Calculated properties

SrH2 (strontium hydride), (001) film, thickness: approx. 14 Å / PBE / calculated band gap 2.99 eV